Formula & Space group & Case & Theory & Formation energy (E_F = E_g/2) [eV] \\
\hline
SbAs3Te6 & P21/m & As vacancy, site 2e at 0.58 0.25 0.63, in the growth that favours it most & r2SCAN+rVV10 with HSE06 band edges & 0.44 \\